Simulation summary

We ran DFT (r2SCAN) on As diffusion along the Σ11 (113)[1$\bar{1}$0] symmetric tilt grain boundary in fcc Ir (remark: this method missed its lab check) and found that its segregation energy relative to the most stable site in bulk Ir (negative = favourable) is -0.85 eV.